1. Ca-doped polar orthorhombic HfO2 (Pca2₁) with Ca on 3.12% of cation sites and charge-compensating vacancies on 1.56% of O sites, (111) film at -1% biaxial strain, one quasi-random Hf31CaO63 cell, single domain, axis 1 the long one and 3 along the polarization as counted from fluorite: r²SCAN+rVV10 (remark: not checked against measurements) stiffness coefficient C44 95 GPa, stiffness coefficient C55 95 GPa, stiffness coefficient C66 133 GPa
2. Hf0.5Zr0.5O2:Ge (Pca2₁, Ge on 6.25% of cation sites), (111) film at +1% biaxial strain, one quasi-random Hf15Zr15Ge2O64 cell, single domain, axis 1 the long one and 3 along the polarization as counted from fluorite: r2SCAN (remark: not checked against measurements) stiffness coefficient C44 81 GPa, stiffness coefficient C55 41 GPa, stiffness coefficient C66 92 GPa